With r²SCAN, we obtain for CSi5 (Imm2, orthorhombic) a DOS within ~0.2 eV of EF of 0.044 states/eV per atom.
With r²SCAN, we obtain for stannite Cu2HgSiTe4 (I-42m, tetragonal) an elastic modulus C33 of 71.15 GPa, an elastic modulus C44 of 33.57 GPa, a Poisson's ratio (Hill) of 0.304, a longitudinal acoustic velocity (polycrystalline average) of 3.659 km s⁻¹, an aggregate shear-wave velocity VS of 1.942 km s⁻¹ and a Debye temperature from elastic constants of 212.7 K.
Calculations on BeCdSe2 (Cm, monoclinic) with PET-OMat-S (machine-learned potential) yield a bulk modulus B of 56 GPa.
Calculations on Sr2GaAuN (P4/mmm) with PBEsol yield a ΔHf of -0.51 eV atom⁻¹.